Computed values

formula & case & method & remark & ¹⁷O quadrupolar coupling constant C_Q [MHz] & η (EFG) \\
\hline
underdense amorphous InGaZnO$_{4}$ of density 5.53 g/cm³ & O atom (bonded to 3 In and 1 Zn; 2.59 Å from the defect) at an O vacancy holding two H (charge +2; as one H on metal and a hydroxyl; the missing O was bonded to 4 In; nearest metals In at 2.3 Å, In at 2.3 Å, In at 2.3 Å, In at 2.6 Å and Ga at 3.6 Å) & r2SCAN & such values missed their lab check; a learned potential made the glass & -2.24 & 0.59 \\